First-principles data

Task: estimate the rev-vdW-DF2 result for HCl adsorbed on Cl-precovered (5.6 nm⁻²) Al-terminated RuAl(100) (1.07 nm² cell) (remark: an adsorbed state may be short-lived; the search may have missed a lower arrangement of the layer).
Answer: shortest bond from adsorbate Cl to surface Al 2.44 Å and Cl-H bond length within the adsorbate 1.41 Å

Task: estimate the ωB97M-V//r²SCAN+rVV10 result for SiMe3(NMe2) adsorbed on GaAs(100)-(2×2), ending in As dimers with one H each (coverage 0.78 per nm², intact) (remark: not checked against measurements; at best metastable, as a reacted form is lower in r2SCAN+rVV10).
Answer: adsorption energy (negative if bound) -0.64 eV